Simulation summary

Task: estimate the r²SCAN+rVV10 result for a-Si17C27O10H46 (at.%, ρ = 2.289 g/cm³) (remark: a learned potential made the glass).
Answer: Young's modulus E 124 GPa, average distance between bonded atoms 1.744 Å, formation energy per atom -0.441 eV per atom and scalar pressure 13 GPa

Q: What does r²SCAN+rVV10 give for a-C89Si6N5 (ρ = 3.321 g/cm³) (remark: a learned potential made the glass)?
A: The Young's modulus E is 714 GPa, the average number of nearest neighbors per atom is 3.85, the average distance between bonded atoms is 1.576 Å, the formation energy per atom is 0.565 eV per atom and the scalar pressure is 12 GPa.

Task: estimate the r²SCAN+rVV10 result for a-B57H6N13Si24 (ρ = 2.046 g/cm³) (remark: a learned potential made the glass).
Answer: Young's modulus E 142 GPa, average number of nearest neighbors per atom 4.68, average distance between bonded atoms 1.860 Å, formation energy per atom -0.0267 eV per atom and scalar pressure -2.0 GPa

Task: estimate the r²SCAN+rVV10 result for a-B5C95 (at.%, ρ = 3.399 g/cm³) (remark: a learned potential made the glass).
Answer: Young's modulus E 934 GPa, average number of nearest neighbors per atom 3.94, average distance between bonded atoms 1.532 Å, formation energy per atom 0.554 eV per atom and scalar pressure 21 GPa

Task: estimate the r²SCAN+rVV10 result for a-C92H8 (ρ = 2.458 g/cm³) (remark: a learned potential made the glass).
Answer: Young's modulus E 352 GPa, average number of nearest neighbors per atom 3.22, average distance between bonded atoms 1.456 Å, formation energy per atom 0.543 eV per atom and scalar pressure 2.6 GPa

Q: What does r²SCAN+rVV10 give for amorphous C89H11 at 2.407 g/cm³ (remark: a learned potential made the glass)?
A: The Young's modulus E is 328 GPa, the average number of nearest neighbors per atom is 3.22, the average distance between bonded atoms is 1.456 Å, the formation energy per atom is 0.499 eV per atom and the scalar pressure is 3.7 GPa.

Task: estimate the r²SCAN+rVV10 result for a-B26C50N24 (at.%, ρ = 3.153 g/cm³) (remark: a learned potential made the glass).
Answer: Young's modulus E 629 GPa, average number of nearest neighbors per atom 3.69, average distance between bonded atoms 1.530 Å, formation energy per atom 0.0498 eV per atom and scalar pressure 16 GPa

Task: estimate the r²SCAN+rVV10 result for a-N37C35Si28 (ρ = 3.314 g/cm³) (remark: a learned potential made the glass).
Answer: Young's modulus E 363 GPa, average number of nearest neighbors per atom 3.54, average distance between bonded atoms 1.655 Å, formation energy per atom -0.298 eV per atom and scalar pressure 15 GPa

Q: What does r²SCAN+rVV10 give for a-B60C35Si5 (ρ = 2.369 g/cm³) (remark: a learned potential made the glass)?
A: The Young's modulus E is 289 GPa, the average distance between bonded atoms is 1.699 Å, the formation energy per atom is 0.264 eV per atom and the scalar pressure is -3.9 GPa.

Task: estimate the r²SCAN+rVV10 result for a-B24C65N11 (at.%, ρ = 2.388 g/cm³) (remark: a learned potential made the glass).
Answer: Young's modulus E 283 GPa, average number of nearest neighbors per atom 3.18, average distance between bonded atoms 1.484 Å, formation energy per atom 0.206 eV per atom and scalar pressure 1.8 GPa

Q: What does r²SCAN+rVV10 give for a-C11H42N27Si20 (ρ = 1.879 g/cm³) (remark: a learned potential made the glass)?
A: The Young's modulus E is 64.2 GPa, the average distance between bonded atoms is 1.757 Å, the formation energy per atom is -0.548 eV per atom and the scalar pressure is 0.34 GPa.

Q: What does r²SCAN+rVV10 give for a-Si14C30O6H50 (at.%, ρ = 2.098 g/cm³) (remark: a learned potential made the glass)?
A: The Young's modulus E is 103 GPa, the average distance between bonded atoms is 1.746 Å, the formation energy per atom is -0.271 eV per atom and the scalar pressure is 10 GPa.

Q: What does r²SCAN+rVV10 give for amorphous C92Si8 at 3.226 g/cm³ (remark: a learned potential made the glass)?
A: The Young's modulus E is 644 GPa, the average number of nearest neighbors per atom is 3.84, the average distance between bonded atoms is 1.600 Å, the formation energy per atom is 0.591 eV per atom and the scalar pressure is 12 GPa.

Q: What does r²SCAN+rVV10 give for a-B5C90N5 (at.%, ρ = 3.162 g/cm³) (remark: a learned potential made the glass)?
A: The Young's modulus E is 719 GPa, the average number of nearest neighbors per atom is 3.74, the average distance between bonded atoms is 1.529 Å, the formation energy per atom is 0.564 eV per atom and the scalar pressure is 10 GPa.

Task: estimate the r²SCAN+rVV10 result for a-B64C31N5 (at.%, ρ = 2.525 g/cm³) (remark: a learned potential made the glass).
Answer: Young's modulus E 354 GPa, average number of nearest neighbors per atom 4.46, average distance between bonded atoms 1.665 Å, formation energy per atom 0.183 eV per atom and scalar pressure 2.3 GPa